Crystal; Space group; Case; Functional; Remark; Result
m-HfO2; -; Nb on the Hf site neighboring an O vacancy defect (Nb_Hf–v_O), charge +2, spin 1/2, on the O site with 3 Hf at a mean 2.08 Å, about C1 symmetry, nucleus: Nb with 6 O at 1.92 to 2.24 Å, part of the defect and with the most spin; PBEsol on HSE06 geometries; -; net spin on the atom (in its Voronoi cell) 0.452 electrons
Cl loss from SiH3Cl* to give SiH3* and Cl* on the Si-terminated (112) facet of tetragonal-phase MoSi2 already carrying 6.5 Br adatoms per nm²; -; 1.24 nm² cell; harmonic transition-state theory on rev-vdW-DF2; "this method missed its lab check on clean surfaces' barriers; the layer has a lower arrangement that the search missed; the barrier may be too high, as the path starts above the reactants' lowest state; the surface itself rearranges; the layer rearranges into a higher form than its reference, and a lower one may exist"; log10 of the reaction probability per collision from the gas (300 °C, if the layer doesn't block it) -18.6
Si(100)-(2×1) with 0.5 ML OH and 0.5 ML H (one of each on every dimer, OH all on one side of the row); -; "band of the Mo-O stretch of O bonded to Mo and Si (mixed with the Si-O stretch of O bonded to Mo and Si; one mode per cell) at the reacting site after the step O-H* + MoO2Cl2 → O-MoO2Cl* + HCl, 1.2 nm² cell"; r2SCAN+rVV10; "not checked against measurements; the product may have lower forms"; infrared intensity (per cell, field normal to the surface) 0.4 km/mol
erbium-doped HfO2 in the polar Pca2_1 phase, Er on 6.25% of cation sites with compensating V_O on 1.56% of O sites; -; (111) film at 0% biaxial strain, one quasi-random Hf30Er2O63 cell, uniform polarization reversal with oxygen crossing the cation planes, through Pbcm; r2SCAN; not checked against measurements; "switching barrier 177.1 meV per formula unit; energy of the reversed state relative to the start, with the dopants left in place 3.0 meV per formula unit; spontaneous polarization (half the charge switched along c) 68.4 μC/cm²"
non-crystalline In–Ga–Zn oxide with [In]:[Ga]:[Zn] = 5:1:3; -; "In atom (bonded to 6 O; 3.67 Å from the defect) at an O vacancy (charge 0; the missing O was bonded to 1 In, 1 Ga and 1 Zn; nearest metals Ga at 1.4 Å, Zn at 1.6 Å, In at 2.1 Å, Zn at 3.3 Å and Zn at 3.4 Å)"; r2SCAN; "such values missed their lab check, which had only other elements; a learned potential made the glass"; "quadrupole coupling C_Q of ¹¹⁵In -136 MHz; field-gradient asymmetry η 0.47"
gallium zinc oxide (amorphous, 2 Ga per 1 Zn); -; "O atom (of a hydroxyl; neighbours Zn at 1.98 Å (which has 4 O), Ga at 2.03 Å (5 O); H at 0.968 Å; 0.97 Å from the defect) at interstitial H (charge +1; as a hydroxyl; nearest metals Zn at 2.3 Å, Ga at 2.4 Å, Zn at 2.8 Å, Ga at 3.0 Å and Ga at 3.1 Å), 1 eV broadening, energy scale calibrated to ZnO's measured peak"; r2SCAN with half a core hole; "such values missed their lab check; a learned potential made the glass"; "onset of the O K-edge absorption (where the cross-section reaches 0.25 Mb) 533.62 eV; centroid of the O K-edge absorption (over 528 to 548 eV) 540.36 eV; peak energy of the O K-edge absorption (1st of 3 peaks) 536.2 eV; peak energy of the O K-edge absorption (2nd of 3 peaks) 540.4 eV; peak energy of the O K-edge absorption (3rd of 3 peaks) 545.1 eV"
thermal ALD of Rh on Rh(211) from Rh(EtCp)(chd), then O3, then H2; -; doses: 10 Pa for 2 s then 100 Pa for 10 s then 100 Pa for 10 s, with 5 s purges, chd: 1,3-cyclohexadiene; a mean-field microkinetic model on RPBE//rev-vdW-DF2 (worse than guessing on published processes); "this model missed its lab check; every site acts as a step edge in the model; the precursor already loosens a ligand as it lands; the model has no sink for the precursor's carbon, so any that stays limits growth; saturation is unsure, as dense layers rebuild the surface; etching; that may be false, as this functional puts deposition too far uphill; the outcome rests on a by-product's vapour pressure, which is very unsure; etching may be this functional's error"; net Rh growth per cycle (400 °C) -1.8 atoms/nm²
c-BN; -; Mg on the B site neighboring the H interstitial (Mg_B–H_i), charge -1, spin 1/2, about C3v symmetry, nucleus: N with 3 B at 1.50 to 1.51 Å and 1 Mg at 1.85 Å, 2.0 Å from the atom with the most spin, mean of 3 alike; PBEsol on HSE06 geometries; this charge is never the stable one; "isotropic ¹⁴N hyperfine coupling a 12.7 MHz; axial ¹⁴N hyperfine coupling b (A∥ = a + 2b) 2.87 MHz; quadrupole coupling eQVzz/h of ¹⁴N -3.11 MHz; net spin on the atom (in its Voronoi cell) 0.049 electrons"
cobalt silicide CoSi2; Fm-3m; Be on the Si site (Be_Si); r2SCAN; not checked against measurements; solution energy (against bulk Be and bulk Si) 1.16 eV
reaction Cu(P(CH3)3)(acac)* → Cu(acac)* + P(CH3)3* on Al/Cu-terminated θ-CuAl2(101); -; acac: acetylacetonate; optB88-vdW//rev-vdW-DF2; the same calculation in rev-vdW-DF2 missed its lab check; "activation barrier from the adsorbed reactant 0.26 eV; energy of the transition state relative to the gas-phase reactant -2.60 eV"
t-Hf0.5Zr0.5O2:Tm (P42/nmc) with 6.25% Tm on the cation sublattice and 1.56% charge-compensating V_O on the O sublattice; -; stress-free, one quasi-random Hf15Zr15Tm2O63 cell; r2SCAN+rVV10; -; "effective coordination number of O 3.4; mean bond length of O 2.158 Å"
LuSi; Cmcm; randomly placed Si atoms on Lu sites, 6.2 per 100 lattice sites, or 12% of the Lu sites; PBEsol; many defects may have changed form on relaxing; "typical distance from Lu to the nearest Lu 3.42 Å; typical distance from Lu to the nearest Si 2.82 Å; typical distance from Si to the nearest Si 2.42 Å"
magnesium oxide MgO; -; Fe on the Mg site (Fe_Mg), charge 0, spin 2, about C2h symmetry, nucleus: Fe with 6 O at 2.12 to 2.15 Å, part of the defect and with the most spin; DD-PBE0 on HSE06 geometries; -; net spin on the atom (in its Voronoi cell) 3.708 electrons
OH/InAs(110), clean surface; -; coverage 0.64 per nm², intact; RPBE-D3//r2SCAN+rVV10; the same calculation in r2SCAN+rVV10 missed its lab check; adsorption energy (negative if bound) -2.08 eV
wurtzite GaN; P63mc; Mn on Ga's site next to P on N's site, charge +1, spin 3/2, about Cs symmetry, nucleus: Ga with 3 N at 1.92 to 1.93 Å and 1 P at 2.25 Å, 3.72 Å from the atom with the most spin, mean of 2 alike; r2SCAN on HSE06 geometries; -; "quadrupole coupling eQVzz/h of ⁶⁹Ga 10.7 MHz; net spin on the atom (in its Voronoi cell) 0.012 electrons"
atomic Cl adsorbed on Si-terminated MnP-type RhSi(011) (axes b < a < c) precovered with 12.6 Si per nm²; -; 1.58 nm² cell; RPBE//rev-vdW-DF2; "the same calculation in rev-vdW-DF2 missed its lab check on clean surfaces; the surface itself rearranges; the search may have missed a lower arrangement of the layer"; "adsorption energy (negative if bound) -3.21 eV; change in adsorption energy from the clean surface (positive if weaker) 0.09 eV"
gallium zinc oxide (amorphous, 1 Ga per 2 Zn); -; O atom (neighbours Ga at 1.88 Å (which has 4 O), Zn at 1.92 Å (4 O), Zn at 2.05 Å (4 O), Zn at 2.18 Å (5 O)), defect-free, quenched sample 1, 1 eV broadening, energy scale calibrated to ZnO's measured peak; r2SCAN with half a core hole; "not checked against measurements; a learned potential made the glass"; "peak cross-section of the O K-edge absorption (1st of 3 peaks) 0.85 Mb; peak cross-section of the O K-edge absorption (2nd of 3 peaks) 1.18 Mb; peak cross-section of the O K-edge absorption (3rd of 3 peaks) 0.90 Mb"
gaseous EtC≡CEt; -; name: 3-hexyne; binary-encounter-Bethe (BEB) theory on G0W0 levels//ωB97X-D3(BJ); not checked against measurements; electron energy at the peak of the ionization cross section 72 eV
aluminum nitride AlN; -; Fe on the Al site (Fe_Al), charge +1, spin 2, about C3v symmetry, nucleus: Fe with 4 N at 1.89 to 1.91 Å, part of the defect and with the most spin; DD-PBE0 on HSE06 geometries; "transition-metal guests' couplings missed their lab check; the orbital term is left out, and may be large"; "isotropic ⁵⁷Fe hyperfine coupling a -13.1 MHz; axial ⁵⁷Fe hyperfine coupling b (A∥ = a + 2b) -2.94 MHz"
bare Co(0001) surface; -; "surface Co atom (bonded to H and 9 Co; level with the adsorbate-free surface's top heavy atom; one of 2 alike) beside the adsorbed product of the step BH3 → BH2* + H*, coverage 1.19 per nm²"; r2SCAN on r2SCAN+rVV10 geometries; the product may have lower forms; "Bader charge of Co (ground state) 0.06 e; Bader charge of Co (with the core hole, counting its charge) -0.06 e; local spin moment of Co (ground state) 1.82 μB; local spin moment of Co (with the core hole) 0.48 μB"
Si–O bond cleavage in water of the SiON model cluster Si(NH2)3–OSiH3 by two equivalents of HF; -; 3 further explicit waters, etchant at 1 mol/L, its parts already together, associative path; LC-ωPBE-D3(BJ)/SMD//B3LYP-D4; this method missed its lab check; "Gibbs energy of the third intermediate relative to the separated reactants (adduct, 25 °C) -111.3 kJ/mol; Gibbs energy of the fourth transition state relative to the separated reactants (Si-O breaks, 25 °C) -32.4 kJ/mol; Gibbs energy of the product complex relative to the separated reactants (25 °C) -88.6 kJ/mol"
the first intermediate in the aqueous cleavage of the Si-C bond of Si(OH)3-CH3 (a cluster model of a low-k organosilicate) by acid hydrolysis with H3O⁺; -; "4 further explicit waters, etchant at 1 mol/L, dissociative path; at this point: with the bond broken and nothing in its place"; B3LYP-D4/C-PCM; -; Si-C distance (bond to the leaving group) 3.066 Å
aqueous-phase H2O2 oxidation of the Ge-H bond in the GeH(GeH3)(OH)-H cluster model of Ge; -; 3 further explicit waters, etchant at 1 mol/L, multistep oxidation; r2SCAN-D4/SMD//B3LYP-D4; this method missed its lab check; "Gibbs energy of the reactant complex relative to the separated reactants (25 °C) 17.1 kJ/mol; Gibbs energy of the first transition state relative to the separated reactants (Ge-O forms and 2 H transfers, 25 °C) 74.9 kJ/mol; Gibbs energy of the intermediate relative to the separated reactants (adduct, 25 °C) 74.0 kJ/mol; Gibbs energy of the second transition state relative to the separated reactants (H-O forms, Ge-H breaks and O-O breaks, 25 °C) 115.2 kJ/mol; Gibbs energy of the product complex relative to the separated reactants (25 °C) -366.7 kJ/mol"
amorphous In-Ga-Zn oxide (In:Ga:Zn = 2:3:1); -; O atom (bonded to 1 In and 2 Ga at 1.87 to 2.11 Å), defect-free, quenched sample 3; HSE06 on r2SCAN geometries; "such values missed their lab check; a learned potential made the glass"; quadrupole coupling C_Q of ¹⁷O 6.24 MHz